Computed values

Crystal, Space group, Theory, Remark, ΔHf [eV/atom]
InGa3PAs3, Amm2, r²SCAN+SOC, doubtful: it includes the strain energy of another functional's geometry, -0.4
Ga5NP3As, Imm2, HSE06, doubtful: it includes the strain energy of another functional's geometry, -0.4
Hf2CuH2, I4/mmm, OFR2, -, -0.4
CdZn3Se2Te2, R3m, SCAN+rVV10, -, -0.5
ordered Cs0.5Rb0.5SbF4, C2, r2SCAN, -, -2.7
Pt5Al, P4/mmm, MS1, -, -0.4
MgVGe, P4/nmm, BLYP, -, -0.2
Ba3Zr2PbO9, P-3m1, r2SCAN, -, -3.0
Mg4PdCu, I422, BEEF-vdW, -, -0.3
Ca2AlC4, I4/mmm, SevenNet-0 (machine-learned potential), -, 1.4
NaC2S2, C2/m, LDA, -, -0.1
TiSeTe, P63mc, MS-B86bl, doubtful: it includes the strain energy of another functional's geometry, -0.9